Simulation summary

According to r2SCAN molecular dynamics, a recoiling N atom in BN (hexagonal BN structure, bonded to 3 B, 192-atom cell at 0 K, at r2SCAN+rVV10's lattice, kicked about 3° off [10-10], 57° from pointing at a bonded neighbour, on a line that passes 0.1 Å from the B atom 2.9 Å ahead, one trajectory after a recoil of 32.6 eV) has a time of maximum potential energy of 28.9 fs, a PKA displacement at the potential energy maximum of 2.41 angstrom, a minimum B–B pair separation r_min attained in the simulation box of 1.78 angstrom, a minimum B–N distance reached in the cell of 1.18 angstrom and a minimum N–N pair separation r_min attained in the simulation box of 1.35 angstrom.
At the r2SCAN molecular dynamics level, a recoiling F atom in AlF3 (α-AlF3 structure, bonded to 2 Al, 176-atom cell at 0 K, kicked along [0.76 0.24 -1 0.91], 28° from pointing at a bonded neighbour, on a line that passes 0.7 Å from the F atom 5.0 Å ahead, one trajectory after a recoil of 46.9 eV) shows a time of maximum potential energy of 65.3 fs, a PKA displacement at the potential energy maximum of 3.37 angstrom, a minimum Al–Al pair separation r_min attained in the simulation box of 2.77 angstrom, a minimum Al–F distance reached in the cell of 1.15 angstrom and a minimum F–F pair separation r_min attained in the simulation box of 1.25 angstrom.